Crystal  Case  Method  Remark  Isotropic hf interaction constant a of ⁶⁹Ga [MHz]  ⁶⁹Ga anisotropic hyperfine parameter b (A∥ = a + 2b) [MHz]
GaN  pair made of a vacant Ga site and substitutional Fe on the Ga site, charge -3, spin 5/2, about C1 symmetry, nucleus: Ga with 4 N at 1.85 to 1.99 Å, 3.14 Å from the atom with the most spin  PBEsol on HSE06 geometries  the isotropic part lacks core polarization  28.1  1.88